First-principles data

| formula | space group | method | result |
|---|---|---|---|
| Sr2Sb2Te | I4/mmm | r2SCAN | net magnetization 0.00 μB/atom |
| monoclinic RuOCl2·2H2O | C2/m | r2SCAN+rVV10 | maximum magnetic moment on an individual atom 0.57 Bohr magnetons; energy gain of the FM state over the most stable alternative spin configuration -63 meV per magnetic atom |
| triclinic Li8Tc6O25 | P1 | r2SCAN | calculated density 3.58 g/cc; formation energy ΔEcp relative to the most competing phases 29 meV atom⁻¹; atomization energy per atom 4.90 eV/atom |
| vacancy-ordered double perovskite Tl2ZrCl6 | Fm-3m | r2SCAN+rVV10 | cell volume per atom 27.1 Å³/atom |